Calculations on the (Nb_{Hf}–Nᵢ) defect complex in monoclinic hafnium oxide (space group P2₁/c, monoclinic) (charge +2, atom: Nb with 7 O at 2.03 to 2.19 Å and 1 N at 2.07 Å, part of the defect) with PBEsol ΔSCF on r2SCAN geometries (remark: such values missed their lab check, which had only other elements) yield a Nb 3d XPS chemical shift vs. Nb on the Hf site (q = +1) of -0.10 eV.